DFT results

Rh5Ga2As (Pbam) by r2SCAN meta-GGA → field gradient Vzz (Ga) 6.71 ×10²¹ V/m², field gradient's asymmetry (Ga) 0.01, quadrupole coupling size (Ga) 27.7 MHz, highest NQR line (Ga) 13.9 MHz, field gradient Vzz (As) 10.0 ×10²¹ V/m², field gradient's asymmetry (As) 0.03
Y2HfFe9 (R-3m) by r2SCAN meta-GGA → field gradient Vzz (Y) -0.49 ×10²¹ V/m², field gradient's asymmetry (Y) 0.00, field gradient Vzz (Hf) 17.2 ×10²¹ V/m², field gradient's asymmetry (Hf) 0.00, quadrupole coupling size (Hf) 1405 MHz, highest NQR line (Hf) 301 MHz
ZrRhCu (Imm2) by r2SCAN meta-GGA → field gradient Vzz (Cu) -2.16 ×10²¹ V/m², field gradient's asymmetry (Cu) 0.13, quadrupole coupling size (Cu) 11.5 MHz, highest NQR line (Cu) 5.75 MHz
Y2SnSi (P21/m) by r2SCAN meta-GGA → field gradient Vzz (Sn) -14.9 ×10²¹ V/m², field gradient's asymmetry (Sn) 0.55, field gradient Vzz (Si) -2.93 ×10²¹ V/m², field gradient's asymmetry (Si) 0.47
K2Ce2MgSe6 (C2/m) by r²SCAN+rVV10 → field gradient Vzz (Mg) -0.34 ×10²¹ V/m², field gradient's asymmetry (Mg) 0.24, quadrupole coupling size (Mg) 1.62 MHz, highest NQR line (Mg) 0.482 MHz
Ti2CoPt9 (P4/mmm) by r2SCAN meta-GGA → field gradient Vzz (Ti) 0.37 ×10²¹ V/m², field gradient's asymmetry (Ti) 0.08, quadrupole coupling size (Ti) 2.22 MHz, highest NQR line (Ti) 0.476 MHz, field gradient Vzz (Co) -2.83 ×10²¹ V/m², field gradient's asymmetry (Co) 0.81
Sc10RuZn3 (P6_3/mmc) by r2SCAN meta-GGA → field gradient Vzz (Ru) 13.9 ×10²¹ V/m², field gradient's asymmetry (Ru) 0.00, quadrupole coupling size (Ru) 154 MHz, highest NQR line (Ru) 46.3 MHz, field gradient Vzz (Zn) -2.69 ×10²¹ V/m², field gradient's asymmetry (Zn) 0.38
MgCdS2 (P-4m2) by r2SCAN meta-GGA → field gradient Vzz (Mg) 0.29 ×10²¹ V/m², field gradient's asymmetry (Mg) 0.10, quadrupole coupling size (Mg) 1.40 MHz, highest NQR line (Mg) 0.420 MHz, field gradient Vzz (Cd) -1.48 ×10²¹ V/m², field gradient's asymmetry (Cd) 0.14
Tl6MoO12 (R-3) by r2SCAN meta-GGA → field gradient Vzz (Tl) -31.7 ×10²¹ V/m², field gradient's asymmetry (Tl) 0.63, field gradient Vzz (Mo) 2.11 ×10²¹ V/m², field gradient's asymmetry (Mo) 0.00, quadrupole coupling size (Mo) 1.12 MHz, highest NQR line (Mo) 0.336 MHz
Tl2BeSnSe4 (I-4) by r²SCAN+rVV10 → field gradient Vzz (Be) 0.31 ×10²¹ V/m², field gradient's asymmetry (Be) 0.00, quadrupole coupling size (Be) 0.396 MHz, highest NQR line (Be) 0.198 MHz, field gradient Vzz (Sn) 6.50 ×10²¹ V/m², field gradient's asymmetry (Sn) 0.00
Ba3Ag2In3 (Cmcm) by r2SCAN meta-GGA → field gradient Vzz (Ag) 8.61 ×10²¹ V/m², field gradient's asymmetry (Ag) 0.05
Sr2PdAl4Si3 (P-4m2) by r2SCAN meta-GGA → field gradient Vzz (Sr) 2.27 ×10²¹ V/m², field gradient's asymmetry (Sr) 0.89, quadrupole coupling size (Sr) 16.8 MHz, highest NQR line (Sr) 2.61 MHz, field gradient Vzz (Pd) -7.74 ×10²¹ V/m², field gradient's asymmetry (Pd) 0.00